Simulation summary

formula  case  functional  remark  result
amorphous oxide of Ga and Zn in the atomic ratio 5:1  Ga atom (with a share of the trapped electrons; neighbours O at 1.94, 1.96 and 1.98 Å; nearest metal Ga at 2.87 Å; 1.65 Å from the defect) at an O vacancy (charge 0; the missing O was bonded to 3 Ga; nearest metals Ga at 1.6 Å, Ga at 1.7 Å, Ga at 2.1 Å, Zn at 2.8 Å and Ga at 3.0 Å)  HSE06 on r²SCAN geometries  such values missed their lab check; a learned potential made the glass  ⁷¹Ga QCC (C_Q) -30.8 MHz; ηQ 0.25
Ga2O3 (amorphous)  Ga atom (neighbours O at 1.77, 1.84, 1.89 and 1.93 Å; nearest metal Ga at 3.11 Å; 2.41 Å from the defect) at interstitial H (charge +1; as a hydroxyl; nearest metals Ga at 2.4 Å, Ga at 2.5 Å, Ga at 2.7 Å, Ga at 3.0 Å and Ga at 3.5 Å)  DFT (r2SCAN)  such values missed their lab check; a learned potential made the glass; includes a lasting rearrangement of the glass  ⁷¹Ga QCC (C_Q) -23.9 MHz; ηQ 0.77
amorphous 1:4:1 indium-gallium-zinc oxide  Ga atom (bonded to 4 O at 1.82 to 1.86 Å) (the lower in coupling of 2 such), quenched, defect-free, sample ID 7  HSE06 on r²SCAN geometries  such values missed their lab check; a learned potential made the glass  ⁷¹Ga QCC (C_Q) 4.5 MHz
amorphous oxide of Ga and Zn in the atomic ratio 2:1  Ga atom (bonded to 5 O; 3.29 Å from the defect) at an O vacancy holding two H (charge +2; as one H on metal and a hydroxyl; the missing O was bonded to 2 Ga and 1 Zn; nearest metals Ga at 1.7 Å, Zn at 2.0 Å, Ga at 2.5 Å, Zn at 2.9 Å and Ga at 3.1 Å)  LAK on r²SCAN geometries  such values missed their lab check; a learned potential made the glass; includes a lasting rearrangement of the glass  ⁷¹Ga QCC (C_Q) 15.8 MHz